Simulation summary

With r²SCAN, we obtain for monoclinic Nb2 Ru5 Ti3 (space group P2/m, #10) (+1.6% uniaxial strain along [100]) a distance from titanium to the furthest atom in its first coordination sphere of 2.717 Å and an average Poisson strain of -0.489 %.
With GGA-PBEsol, we obtain for Hf2ZrTiO8 (space group C222) (+1% biaxial strain in the (001) plane) a distance from titanium to the furthest atom in its first coordination sphere of 2.041 Å and an out-of-plane strain ε_⊥ for the (001) orientation of -1.224 %.
With r²SCAN, we obtain for TiTaAl6 (space group Cmmm) (+1.5% biaxial strain in the (010) plane) a distance from titanium to the furthest atom in its first coordination sphere of 2.876 Å and an out-of-plane strain ε_⊥ for the (010) orientation of -0.617 %.
With GGA-PBE, we obtain for orthorhombic Ba3 O9 Sn1 Ti2 (space group Amm2, #38) a distance from titanium to the furthest atom in its first coordination sphere of 2.127 Å.
With GGA-PBE, we obtain for orthorhombic Fe2 O5 Ti1 (space group Cmc2₁, #36) (-1.5% uniaxial strain along [100]) a distance from titanium to the furthest atom in its first coordination sphere of 2.116 Å and an average Poisson strain of 0.652 %.
With r²SCAN, we obtain for monoclinic O6 Si2 Ti1 (space group C2, #5) (+1% uniaxial strain along [010]) a distance from titanium to the furthest atom in its first coordination sphere of 1.810 Å and an average Poisson strain of -0.019 %.
Calculations on monoclinic N2 O1 Si1 Ti1 (space group Cc, #9) (-0.5% uniaxial strain along [001]) with GGA-PBEsol yield a distance from titanium to the furthest atom in its first coordination sphere of 1.923 Å and an average Poisson strain of 0.140 %.
With r²SCAN, we obtain for orthorhombic N3 Nb1 Ta1 Ti1 (space group Imm2, #44) (-0.5% uniaxial strain along [010]) a distance from titanium to the furthest atom in its first coordination sphere of 2.173 Å and an average Poisson strain of 0.115 %.
With GGA-PBE, we obtain for orthorhombic ordered Zr₀.₂₅Ti₁.₇₅N (space group Amm2, #38) (-2% uniaxial strain along [001]) a distance from titanium to the furthest atom in its first coordination sphere of 2.120 Å and an average Poisson strain of 0.414 %.
Calculations on orthorhombic N5 Ti2 V2 Zr1 (space group Immm, #71) (+0.5% biaxial strain in the (001) plane) with GGA-PBE yield a distance from titanium to the furthest atom in its first coordination sphere of 2.221 Å and an out-of-plane strain ε_⊥ for the (001) orientation of -0.336 %.
With r²SCAN, we obtain for monoclinic N3 Ta1 Ti1 W1 (space group Pm, #6) (at 3 GPa) a distance from titanium to the furthest atom in its first coordination sphere of 2.204 Å and a change in cell volume of -0.847 %.
With GGA-PBEsol, we obtain for TiO₂-B (-1.5% biaxial strain in the (001) plane) a distance from titanium to the furthest atom in its first coordination sphere of 2.139 Å and an out-of-plane strain ε_⊥ for the (001) orientation of 1.278 %.
Calculations on monoclinic Ge1 Si3 Ti2 V2 (space group Pm, #6) (-1.2% uniaxial strain along [100]) with r²SCAN yield a distance from titanium to the furthest atom in its first coordination sphere of 2.794 Å and an average Poisson strain of 0.317 %.
Calculations on orthorhombic Hf1 S8 Ti2 V1 (space group Pmmm, #47) (+1% biaxial strain in the (100) plane) with GGA-PBE yield a distance from titanium to the furthest atom in its first coordination sphere of 2.628 Å and an out-of-plane strain ε_⊥ for the (100) orientation of -1.074 %.
With GGA-PBEsol, we obtain for TiNiGeSi (space group Pm) (-0.8% biaxial strain in the (001) plane) a distance from titanium to the furthest atom in its first coordination sphere of 3.207 Å and an out-of-plane strain ε_⊥ for the (001) orientation of 0.800 %.
Calculations on orthorhombic ordered Hf₀.₅Ti₀.₅O₂ (space group Pmn2₁, #31) (-3.6% biaxial strain in the (010) plane) with GGA-PBEsol yield a distance from titanium to the furthest atom in its first coordination sphere of 1.985 Å and an out-of-plane strain ε_⊥ for the (010) orientation of 2.850 %.